Simulation summary

Calculations on chlorine-doped ZnSe (F-43m) with a dopant concentration of 6.9×10²⁰ atoms/cm³ (3.12% of the selenium replaced) (periodic neutral impurities, r2SCAN lattice of the undoped host, spin-orbit coupling neglected) with HSE06 on r2SCAN geometries (remark: this method missed its lab check; the sampled k-points may miss some valleys) yield a rise of the absorption edge (undoped host with as many electrons in jellium) of 1.273 eV, an optical effective mass (undoped host with as many electrons in jellium) of 0.364 m_e and a unscreened plasma energy (undoped host with as many electrons in jellium) of 1.61 eV.
Calculations on a substitutional Al impurity at the Ge site (AlGe) in α-quartz germanium oxide [P3121, no. 152] (charge 0, spin 1/2, about C1 symmetry, nucleus: Ge with 4 O at 1.72 to 1.82 Å, 1.82 Å from the atom with the most spin) with DD-PBE0 on HSE06 geometries (remark: HSE06, which gave the structure, may spread the hole too far; the isotropic part lacks core polarization) yield an isotropic ⁷³Ge hyperfine coupling a of 15.0 MHz and an axial ⁷³Ge hyperfine coupling b (A∥ = a + 2b) of 0.44 MHz.
With HISS, we obtain for a V_O–2H complex near the a-SiO2/β-Ga2O3(-201) interface (1.0 Å inside β-phase Ga2O3 from interface #1) (remark: one site in one model; shallow levels aren't counted; the passivant doesn't stay bonded at the defect; includes a wider rearrangement of the stack; its depth differs with its charge) a stable charge with the Fermi level at the VBM of β-Ga2O3 of 4 e and a stable charge with the Fermi level at the CBM of β-Ga2O3 of 0.00 e.
Calculations on a single germanium adatom on a bare InAs(110) surface with transition-state theory on rev-vdW-DF2 with r2SCAN+rVV10's prefactor (remark: the same calculation in r2SCAN+rVV10 missed its lab check on barriers) yield a rate per path of hopping in the second easiest direction (25 °C) of 3.2 s⁻¹, a rate per path of hopping in the second easiest direction (100 °C) of 970 s⁻¹, a rate per path of hopping in the second easiest direction (250 °C) of 650000 s⁻¹ and a rate per path of hopping in the second easiest direction (400 °C) of 2.4e+07 s⁻¹.
With PBEsol on r2SCAN geometries, we obtain for the recoil ejection of Al(OH) from the surface of hydroxylated α-Al2O3(0001), with 5.1 terminal OH and 5.1 bridging OH per nm² (Al(OH) recoiling as a unit along the outward normal, bound to the surface by 3 Al–O bonds, its Al initially 2.31 Å below the uppermost atom, 1.37 nm² supercell at 0 K) (remark: not checked against measurements) a frozen-atom removal energy (to take neutral Al(OH) far away with every atom frozen) of 10.83 eV.
Calculations on the first transition state in the aqueous cleavage of the Zn-O bond of Zn(OH)(H2O)2-OZn(OH)(H2O)2 (a cluster model of an oxide of In, Ga, Zn or Sn, such as IGZO or ITO) by HO2⁻ (keeping its O-O bond) (3 further explicit waters, etchant at 1 mol/L, a path on which the metal first binds the new group; at this point: Zn-O forms and H transfer) with B3LYP-D4/C-PCM yield an angle between the forming bond and the bond to the leaving group of 91 degrees.
Calculations on a K interstitial (K_i) in ceria (cerium(IV) oxide) with r2SCAN with HSE06 band edges + a polaron self-interaction correction (remark: r2SCAN misplaces the host's 4f levels; a lower state may be missing; the host's gap may be too narrow) yield a transition level above valence band (+1/0) of 3.20 eV and a transition level below conduction band (+1/0) of 0.42 eV.
With r²SCAN, we obtain for an H atom (of a hydroxyl; nearest O at 1.005 and 1.63 Å; its O has In at 2.19 Å (which has 6 O), In at 2.20 Å (6 O), In at 2.32 Å (5 O)) at interstitial H (charge +1; as a hydroxyl; nearest metals Ga at 2.6 Å, Zn at 2.6 Å, In at 2.7 Å, In at 2.7 Å and In at 2.7 Å) in amorphous 2:3:1 indium-gallium-zinc oxide (remark: such values missed their lab check, which had only other elements; a learned potential made the glass; the structure isn't a minimum in HSE06; includes a lasting rearrangement of the glass) a quadrupole coupling C_Q of ²H of 0.180 MHz and a field-gradient asymmetry η of 0.05.
Calculations on an otherwise bare amorphous InGaZnO4 slab carrying 12.0 adsorbed HBr per nm² (1.16 nm² surface cell) with r2SCAN+rVV10 (remark: a rebuilt layer, which a real surface needn't reach; from a provisional projection; one patch of a glass that a learned potential made) yield a mean ICOHP of the intact back bonds to O before the modification (surface Ga bonded to 1 Br of the added atoms) of -5.67 eV and a mean ICOHP of the intact back bonds to O after the modification (surface Ga bonded to 1 Br of the added atoms) of -5.54 eV.
With r²SCAN, we obtain for a Ga atom (bonded to 4 O; 3.85 Å from the defect) at interstitial H (charge -1; as H on metal; nearest metals Zn at 1.6 Å, Zn at 1.7 Å, In at 3.1 Å, In at 3.4 Å and Zn at 3.4 Å) in amorphous 5:1:6 indium-gallium-zinc oxide (remark: not checked against measurements; a learned potential made the glass; usually not the lowest form at this charge; includes a lasting rearrangement of the glass; without the cell's charged background, about 0.2 eV higher per unit of positive charge; with the core hole its sign may differ) an initial-state Ga 1s binding-energy shift (relative to its element's mean in the defect-free film) of 0.13 eV and an initial-state Ga 1s binding-energy shift (relative to the same atom without the defect) of -0.09 eV.
Calculations on an ordered monolayer of the thiol C6H5F9S (R-SH → RS* + H*, R = 1H,1H,2H,2H-perfluorohexyl, H* on a surface anion) on clean AlN(10-10) surface (areal density 2.16 nm⁻², 1-molecule supercell) with optB88-vdW on rev-vdW-DF2 geometries (remark: this kind of calculation missed its lab check; such changes were mostly too negative) yield a change in work function on coating (the step in the vacuum level, with no band bending) of -0.20 eV.
Calculations on vacancy-mediated migration of vanadium in rhodium aluminide [Pm-3m, no. 221] (Rh-site species + V_Rh pair, chemical-potential range cut off by elemental precipitation or spontaneous vacancies, stability against other compounds not imposed) with r²SCAN (remark: this method missed its lab check; an upper bound; diffusion in real samples may be far faster) yield an activation energy of diffusion with equilibrium vacancies (Rh-rich) of 5.33 eV and an activation energy of diffusion with equilibrium vacancies (Al-rich) of 3.55 eV.